1. ligand-exchange pathway from Sn(CH3)4 + Zn(C2H5)2 to Sn(C2H5)(CH3)3 + Zn(C2H5)(CH3) in the gas phase: ωB97X-D3(BJ) Sn-C distance (new bond in the first product) 2.14 Å, Sn-C Mayer bond order (new bond in the first product) 0.97, Hirshfeld charge on the Sn in the first product 0.51 e, Zn-C distance (new bond in the second product) 1.94 Å, Zn-C Mayer bond order (new bond in the second product) 1.01, Hirshfeld charge on the Zn in the second product 0.48 e